DFT results

ferroelectric orthorhombic hafnium(IV) oxide, Va(O) defect, O site with 4 Hf ligands, mean bond length 2.18 Å, net spin moment 0 μB when the charge is 0 and 1 μB when it is -1
functional: HISS
remark: this method missed its lab check
E(−/0) - E_VBM: 6.07 eV
E_CBM - E(−/0): 0.90 eV

a-Si₂N₂O (NH₂: 1.7 nm⁻², OH: 3.4 nm⁻², NH: 3.4 nm⁻²), reaction O-H* + SiH3Me → O-SiH2Me* + H2 (SiH3Me = methylsilane), 1.18 nm² periodic slab model
functional: r2SCAN+rVV10
remark: not checked against measurements; its edge-sharing tetrahedra may be unusually reactive; one patch of a glass that a learned potential made; the gaseous product is hardly bound there; the slab has a lower form
ΔE_rxn (separated reactants → adsorbed products): -1.07 eV